{"compound": "ordered Zn₀.₂Cd₀.₈Se", "space_group": "I4̄, no. 82", "method": "PBEsol+D3", "onset of the high-absorption region (α ≥ 10/μm) [eV]": 2.243, "reflectance (589 nm) [%]": 25.59, "index of refraction n for 589 nm light": 2.984, "extinction coefficient at 589 nm": 0.411, "index of refraction n for 193 nm light": 2.061, "extinction coefficient at 193 nm": 1.601}
{"compound": "BaTeS₃", "space_group": "Pnma, no. 62", "method": "DFT-HSE06", "onset of the high-absorption region (α ≥ 10/μm) [eV]": 3.056, "reflectance (589 nm) [%]": 25.81, "index of refraction n for 589 nm light": 3.065, "extinction coefficient at 589 nm": 0.000, "index of refraction n for 193 nm light": 2.166, "extinction coefficient at 193 nm": 1.506}
{"compound": "In₆TeO₁₂", "space_group": "R3̄, no. 148", "system": "S at the O position (2-fold site), 4.17% S", "method": "TASK", "onset of the high-absorption region (α ≥ 10/μm) [eV]": 4.068, "reflectance (589 nm) [%]": 10.94, "index of refraction n for 589 nm light": 1.989, "extinction coefficient at 589 nm": 0.000, "index of refraction n for 193 nm light": 2.127, "extinction coefficient at 193 nm": 0.479}
{"compound": "Na₃AsS₄", "space_group": "Pmn2₁, no. 31", "method": "DFT-r2SCAN", "onset of the high-absorption region (α ≥ 10/μm) [eV]": 3.336, "reflectance (589 nm) [%]": 12.11, "index of refraction n for 589 nm light": 2.067, "extinction coefficient at 589 nm": 0.000, "index of refraction n for 193 nm light": 2.325}
{"compound": "Ag3TeSe3F", "space_group": "R3m", "method": "DFT-PBEsol", "onset of the high-absorption region (α ≥ 10/μm) [eV]": 1.223, "reflectance (589 nm) [%]": 27.62, "index of refraction n for 589 nm light": 2.789, "extinction coefficient at 589 nm": 1.028, "index of refraction n for 193 nm light": 2.121, "extinction coefficient at 193 nm": 1.560}
{"compound": "Sr₂BaBN₃", "space_group": "P4/mmm, no. 123", "method": "MN15", "onset of the high-absorption region (α ≥ 10/μm) [eV]": 3.175, "reflectance (589 nm) [%]": 14.85, "index of refraction n for 589 nm light": 2.254, "extinction coefficient at 589 nm": 0.003, "index of refraction n for 193 nm light": 1.976, "extinction coefficient at 193 nm": 1.006}
{"compound": "Mg₂Cd₃SSe₄", "space_group": "Cm, no. 8", "method": "M06-SX", "onset of the high-absorption region (α ≥ 10/μm) [eV]": 3.535, "reflectance (589 nm) [%]": 17.33, "index of refraction n for 589 nm light": 2.426, "extinction coefficient at 589 nm": 0.006, "index of refraction n for 193 nm light": 2.427, "extinction coefficient at 193 nm": 1.657}
{"compound": "Mg₄SnS₃Te₂", "space_group": "Cm, no. 8", "method": "DFT-r2SCAN", "onset of the high-absorption region (α ≥ 10/μm) [eV]": 2.247, "reflectance (589 nm) [%]": 33.56, "index of refraction n for 589 nm light": 3.750, "extinction coefficient at 589 nm": 0.124, "index of refraction n for 193 nm light": 2.105, "extinction coefficient at 193 nm": 2.195}
{"compound": "SrCa₃Zr₄O₁₂", "space_group": "Pm, no. 6", "method": "rSCAN", "onset of the high-absorption region (α ≥ 10/μm) [eV]": 4.878, "reflectance (589 nm) [%]": 12.85, "index of refraction n for 589 nm light": 2.118, "extinction coefficient at 589 nm": 0.000, "index of refraction n for 193 nm light": 2.483, "extinction coefficient at 193 nm": 1.180}
{"compound": "AgZnInS₃", "space_group": "P1, no. 1", "method": "DFT-PBEsol", "remark": "doubtful: it relaxed to a cell whose proportions differ from the given one's by over 8%", "onset of the high-absorption region (α ≥ 10/μm) [eV]": 2.298, "reflectance (589 nm) [%]": 25.08, "index of refraction n for 589 nm light": 2.957, "extinction coefficient at 589 nm": 0.360, "index of refraction n for 193 nm light": 2.384, "extinction coefficient at 193 nm": 1.896}
{"compound": "orthorhombic CaZrO3", "space_group": "Pnma", "method": "DFT-PBEsol", "onset of the high-absorption region (α ≥ 10/μm) [eV]": 4.406, "reflectance (589 nm) [%]": 15.03, "index of refraction n for 589 nm light": 2.266, "extinction coefficient at 589 nm": 0.000, "index of refraction n for 193 nm light": 2.121, "extinction coefficient at 193 nm": 1.581, "measured": "refractive index = 2.06 (orthorhombic perovskite, at 589 nm, greatest principal value)"}
{"compound": "Ba4SnS5", "space_group": "I4/m", "method": "ωB97X", "onset of the high-absorption region (α ≥ 10/μm) [eV]": 6.449, "index of refraction n for 589 nm light": 1.977, "index of refraction n for 193 nm light": 2.890, "extinction coefficient at 193 nm": 0.070}
{"compound": "Mg₂SbAsSe₆", "space_group": "R3, no. 146", "method": "CAM-B3LYP", "onset of the high-absorption region (α ≥ 10/μm) [eV]": 5.105, "reflectance (589 nm) [%]": 16.49, "index of refraction n for 589 nm light": 2.367, "extinction coefficient at 589 nm": 0.000, "index of refraction n for 193 nm light": 2.489, "extinction coefficient at 193 nm": 0.908}
{"compound": "SnPtS4", "space_group": "C2/m", "method": "rev-vdW-DF2", "onset of the high-absorption region (α ≥ 10/μm) [eV]": 1.606, "reflectance (589 nm) [%]": 40.21, "index of refraction n for 589 nm light": 3.992, "extinction coefficient at 589 nm": 1.336, "index of refraction n for 193 nm light": 1.951, "extinction coefficient at 193 nm": 1.990}
{"compound": "BaCoSe2O8", "space_group": "C2/m", "method": "DFT-HSE06", "onset of the high-absorption region (α ≥ 10/μm) [eV]": 6.858, "reflectance (589 nm) [%]": 6.632, "index of refraction n for 589 nm light": 1.694, "extinction coefficient at 589 nm": 0.000, "index of refraction n for 193 nm light": 1.945, "extinction coefficient at 193 nm": 0.054}
{"compound": "Cs₂LiAgBr₄", "space_group": "P4mm, no. 99", "method": "DFT-r2SCAN", "onset of the high-absorption region (α ≥ 10/μm) [eV]": 4.574, "reflectance (589 nm) [%]": 8.641, "index of refraction n for 589 nm light": 1.833, "extinction coefficient at 589 nm": 0.000, "index of refraction n for 193 nm light": 2.391, "extinction coefficient at 193 nm": 0.453}
{"compound": "CdAl₄Sb₄Se", "space_group": "Cm, no. 8", "method": "TM", "onset of the high-absorption region (α ≥ 10/μm) [eV]": 2.341, "reflectance (589 nm) [%]": 36.52, "index of refraction n for 589 nm light": 4.045, "extinction coefficient at 589 nm": 0.182, "index of refraction n for 193 nm light": 0.913, "extinction coefficient at 193 nm": 2.133}
{"compound": "MgTeO₄", "space_group": "F4̄3m, no. 216", "method": "DFT-HSE06", "onset of the high-absorption region (α ≥ 10/μm) [eV]": 5.716, "reflectance (589 nm) [%]": 3.054, "index of refraction n for 589 nm light": 1.424, "extinction coefficient at 589 nm": 0.000, "index of refraction n for 193 nm light": 1.568, "extinction coefficient at 193 nm": 0.411}
{"compound": "pyrite-type SnO₂", "method": "DFT-PBEsol", "onset of the high-absorption region (α ≥ 10/μm) [eV]": 3.234, "reflectance (589 nm) [%]": 16.72, "index of refraction n for 589 nm light": 2.355, "index of refraction n for 193 nm light": 2.077, "extinction coefficient at 193 nm": 1.097, "measured": "SnO2 (tetragonal, P42/mnm): refractive index = 1.997 (293 K)"}
{"compound": "HfSn₂GeO₈", "space_group": "Immm, no. 71", "system": "neutral Ge on the Sn site, 24-atom cell", "method": "DFT-PBEsol", "onset of the high-absorption region (α ≥ 10/μm) [eV]": 3.682, "reflectance (589 nm) [%]": 16.70, "index of refraction n for 589 nm light": 2.377, "extinction coefficient at 589 nm": 0.100, "index of refraction n for 193 nm light": 2.314, "extinction coefficient at 193 nm": 1.153}
{"compound": "ZnCuMo₂O₈", "space_group": "P1̄, no. 2", "method": "DFT-HSE06", "remark": "doubtful: the result may have an error that comes from the set-up or the analysis", "onset of the high-absorption region (α ≥ 10/μm) [eV]": 4.068, "reflectance (589 nm) [%]": 16.89, "index of refraction n for 589 nm light": 2.395, "index of refraction n for 193 nm light": 2.853, "extinction coefficient at 193 nm": 1.527}
{"compound": "Sb₄SiSe₈", "space_group": "F4̄3m, no. 216", "method": "MN15-L", "onset of the high-absorption region (α ≥ 10/μm) [eV]": 1.800, "reflectance (589 nm) [%]": 37.72, "index of refraction n for 589 nm light": 4.093, "extinction coefficient at 589 nm": 0.591, "index of refraction n for 193 nm light": 1.246, "extinction coefficient at 193 nm": 1.727}
{"compound": "PdPtSi₂S₆", "space_group": "Cm, no. 8", "method": "TASK", "onset of the high-absorption region (α ≥ 10/μm) [eV]": 2.751, "reflectance (589 nm) [%]": 24.42, "index of refraction n for 589 nm light": 2.948, "extinction coefficient at 589 nm": 0.120, "index of refraction n for 193 nm light": 2.385, "extinction coefficient at 193 nm": 1.153}
{"compound": "ordered OsSi₀.₅Ge₀.₅", "space_group": "P2₁, no. 4", "method": "HSEsol", "onset of the high-absorption region (α ≥ 10/μm) [eV]": 1.509, "reflectance (589 nm) [%]": 45.08, "index of refraction n for 589 nm light": 4.877, "extinction coefficient at 589 nm": 0.991, "index of refraction n for 193 nm light": 3.374, "extinction coefficient at 193 nm": 2.159}